Simulation summary

At the ωB97X-D3(BJ) level, gaseous CrCp(OH)⁻ (sextet, anion of: (cyclopentadienyl)(hydroxo)chromium) shows a shortest Cr-C distance (center to ligand) of 2.416 Å, a longest Cr-C distance (center to ligand) of 2.740 Å, a Cr-O distance of 1.947 Å and a Cp-Cr-O angle of 141 degrees.